At the DFT-r2SCAN level, TaW4 (R-3m) (+2% biaxial strain in the (11-20) plane) shows an average DOS within approximately ±0.2 eV of the Fermi level of 0.366 states/eV per atom, an elastic strain energy of 18.17 meV/atom and an average in-plane normal stress (+ tensile, − compressive) of 8.916 GPa.
At the DFT-r2SCAN level, FeIr2Ta (I-4m2) (remark: not the ground state) shows an average DOS within approximately ±0.2 eV of the Fermi level of 0.591 states/eV per atom, a Fermi-surface average of vF of 3.306 10⁵ m/s, a degree of spin polarisation around EF of -26.01 % and a largest single-site spin moment (m_max) of 3.028 Bohr magnetons.
At the DFT-r2SCAN level, β-LiAl (Fd-3m) (+2.25% biaxial strain in the (110) plane, other dimensions held) shows an average DOS within approximately ±0.2 eV of the Fermi level of 0.155 states/eV per atom, a Fermi-surface average of vF of 5.439 10⁵ m/s, a ħω_p (directional average) of 2.637 eV, an orientation-averaged ρλ product of 42.19 10⁻¹⁶ Ω m², an elastic strain energy of 6.376 meV/atom and an average in-plane normal stress (+ tensile, − compressive) of 2.713 GPa.
According to DFT-HSE06, MoSi2V3 (Fmm2) (in the unit cell of Ta3MoSi2) has an average DOS within approximately ±0.2 eV of the Fermi level of 0.643 states/eV per atom.